Simulation summary

1. PtSSe (space group C2/m): DFT (r2SCAN) density of electronic states g(E) within roughly 0.4 eV on either side of the Fermi level 0.150 states/eV per atom
2. In₂Ga₃AlAs₆ (indium gallium aluminum arsenide) (space group Pm), neutral As-on-In antisite (site 1 of 2), 24-atom cell: SCAN calculated HOMO-LUMO energy gap ΔEHL 0.000 eV
3. CoNi₄Al₂Si₃ (cobalt nickel aluminum silicide) (space group Amm2), Ni-site Ag (next to 2 Al, 6 Ni and 6 Si), 12.5% Ag: DFT-PBEsol density of electronic states g(E) within roughly 0.4 eV on either side of the Fermi level 0.393 states/eV per atom
4. YTaO₄ (yttrium tantalum oxide) (space group P2₁), (100) facet, 5.1 Å film: DFT-PBEsol valence band maximum below the vacuum level 6.75 eV
5. MgPbSeTe (space group R3m), neutral Se vacancy, 28-atom cell, from the pure elements: DFT (LDA) (remark: doubtful) E_f 2.73 eV
6. alpha-MgCl2 (space group R-3m): r2SCAN+D3(BJ) cell parameter a 3.608 Å, cell length c 17.42 Å, ρ 2.415 g/cm^3, mean NN distance 2.491 Å, average interlayer distance d 5.805 Å; vs observed: a = 3.632, c = 17.795 Å, density 2.325 g/cm³ (hexagonal, observed)
7. Ga₆AlInN₈ (gallium aluminum indium nitride) (space group Pm): PET-OMAD-S+D3(BJ) (machine-learned potential) alloy formation enthalpy from the Pmc21 parent compounds Ga₃AlN₄ and Ga₃InN₄ 12.56 meV/atom
8. LaCuAl₃ intermetallic, (100) slab, about 8 Å thick, with Ni for the outermost Cu: DFT (LDA) calculated band gap 0.00 eV
9. Sn4S6TeSe (space group Cm): PBE+D3(BJ) (remark: doubtful: it includes the strain energy of another functional's geometry) alloy formation enthalpy from the Ima2 parent compounds Sn₂S₃Se and Sn₂S₃Te 0.830 meV/atom
10. Zn₂InAl₃O₈ (zinc indium aluminum oxide) (space group Cm): DFT-PBE ΔEf -2.23 eV atom⁻¹
11. ordered MgS₀.₅Se₀.₅ (space group R3̄m), (112̄0) facet, 9.4 Å film: DFT-PBE conduction band minimum below the vacuum level 3.75 eV
12. ordered Sb₂S₁.₅Se₁.₅ (space group Pmc2₁): PBE+D3(BJ) volume per atom 24.7 Å³/atom